DFT results

(110)-oriented NiZrHf$_{2}$ surface in P4/mmm, 11.2 Å thick by r2SCAN+rVV10 -> work function 3.9 eV
(100)-oriented BiAlO$_{4}$ surface in Cmmm, 6.5 Å thick by vdW-DF3-opt2 -> ionization potential 7.4 eV
(010)-oriented Zn$_{6}$Ni$_{5}$Ir surface in Cmmm, 18.3 Å thick by LDA (remark: doubtful: it includes the strain energy of another functional's geometry) -> surface energy 2.5 J/m²
Zr2Co2Sn in P4/mbm by SOGGA (remark: doubtful: it includes the strain energy of another functional's geometry) -> energy of formation -0.5 eV per atom
(110)-oriented PdLiH surface in P4/mmm, 3.9 Å thick by HSE06 -> electron affinity 4.4 eV
Zr5Si3 in Fmmm, W substituting for Zr (14-fold site), 1 in 20 by PET-MAD-S 1.6 (machine-learned potential) -> substitution energy 0.6 eV
CoPdNi2 in P4/mmm, (110) surface, 7.3 Å film by PET-OMat-S (machine-learned potential) -> surface energy 2.0 J/m²
BiNi$_{2}$SbO$_{8}$ in Imm2 by CHGNet 0.3.0 (machine-learned potential) -> bulk modulus 115 GPa
(11$\bar{2}$0)-oriented CdBaOS surface in P6$_{3}$mc, 8.3 Å thick by PBEsol+D3 -> electron affinity 2.0 eV
Sc5ZrP6 in C2/m, (010) surface, 5.6 Å film by BEEF-vdW -> density of states within about 0.2 eV of the Fermi level 0.499 states/eV per atom
Ca$_{2}$GeP$_{2}$ in Cmc2$_{1}$, neutral lithium interstitial defect ($\mathrm{Li_{i}}$), 30-atom host supercell, chemical potentials taken from the elemental phases by PBEsol+D3 (remark: doubtful: it includes the strain energy of another functional's geometry) -> defect formation energy -0.2 eV
Y$_{5}$LaSb$_{6}$ in C2/m, yttrium-site samarium ($\mathrm{Sm_{Y}}$) (site 3 of 3), site fraction 1/15 by PBEsol -> substitution energy 0.4 eV
Zn$_{2}$Cd$_{4}$S$_{5}$Te in P3m1, neutral missing zinc atom ($\mathrm{v_{Zn}}$) (next to 4 S), 36-atom simulation cell by r2SCAN -> mean outward shift of the defect site's first shell of neighbours 0.225 Å, largest shift of a host atom 0.394 Å
(010)-oriented CaBa$_{2}$F$_{6}$ surface in Immm, 8.9 Å thick by optB88-vdW -> ionization potential 6.6 eV
Mg3PtPd2Zn3 in P-62m, neutral Zn-on-Pd antisite, 27-atom cell by PBEsol -> density of states within about 0.4 eV of the Fermi level 0.346 states/eV per atom
H$_{3}$InNF$_{3}$ in Aem2 by PBEsol -> volume 11 Å³ per atom
Y2Ir4RhB4 in Fmmm, neutral Ir vacancy (site 2 of 2), 33-atom cell by r2SCAN -> density of states within about 0.4 eV of the Fermi level 0.238 states/eV per atom
(11$\bar{2}$0)-oriented ordered Hf$_{0.5}$Zr$_{0.5}$Pd$_{2}$In surface in P$\bar{6}$m2, 11.2 Å thick by SOGGA (remark: doubtful: it includes the strain energy of another functional's geometry) -> surface energy 1.7 J/m²
Pt3Cu2Al10 in C2/m, neutral Pt-on-Al antisite (site 1 of 5), 45-atom cell by PBEsol -> density of states within about 0.4 eV of the Fermi level 0.371 states/eV per atom
(100)-oriented PtCs$_{2}$H$_{4}$ surface in P4$_{2}$/mnm, 12.2 Å thick by vdW-DF3-opt1 (remark: doubtful: it includes the strain energy of another functional's geometry) -> surface energy 0.2 J/m²
(110)-oriented Al$_{2}$Rh$_{3}$Mo surface in P4/mmm, 8.1 Å thick by r2SCAN+rVV10 -> work function 4.8 eV
RuSn3Pb5 in Amm2 by HSE06 -> volume 27 Å³ per atom
Nb$_{5}$Se$_{4}$ in I4/m, selenium-site nitrogen ($\mathrm{N_{Se}}$), site fraction 1/12 by OFR2 (remark: doubtful: it includes the strain energy of another functional's geometry) -> substitution energy 0.7 eV
CuInAl in Ima2 by r2SCAN (remark: doubtful: two programs disagree under PBEsol) -> refractive index at 589 nm 3.199
Nb$_{3}$Ti$_{3}$Ge$_{2}$Si in P31m by HSE06 -> density of states within about 0.4 eV of the Fermi level 0.542 states/eV per atom
L10 CuAu, gold-site antimony ($\mathrm{Sb_{Au}}$), site fraction 1/16 by r2SCAN -> density of states within about 0.4 eV of the Fermi level 0.280 states/eV per atom
TiTaMoRh in F-43m, (110) surface, 4.4 Å film by HSEsol+SOC -> work function 4.4 eV
BiSb$_{3}$S$_{2}$Te$_{4}$ in Pm by HSE06+D3 -> computed band gap 0.6 eV
Pb$_{4}$AsI$_{5}$ in C2/m by PET-MAD-S 1.6+D3(BJ) (machine-learned potential) -> lowest optical phonon at the zone centre (negative if imaginary) 24.73 cm⁻¹
Cu$_{3}$AsS$_{4}$ in I$\bar{4}$2m, arsenic-site indium ($\mathrm{In_{As}}$), site fraction 1/4 by r2SCAN+rVV10 -> density of states within about 0.4 eV of the Fermi level 0.361 states/eV per atom
D019 SnFe$_{3}$ in P6$_{3}$/mmc, iron-site indium ($\mathrm{In_{Fe}}$), site fraction 1/18 by HSE06 (remark: doubtful: it includes the strain energy of another functional's geometry) -> substitution energy 0.8 eV
NiCo$_{4}$Fe$_{3}$B$_{4}$ in Cmm2, iron-site silver ($\mathrm{Ag_{Fe}}$) (next to 4 B, 8 Co, 1 Fe and 2 Ni), site fraction 1/9 by r2SCAN -> lattice constant a 4.186 Å, lattice constant b 7.220 Å, lattice constant c 7.106 Å, mean distance from the doped site to its 15 nearest neighbours 2.543 Å, change in volume per atom 1.862 %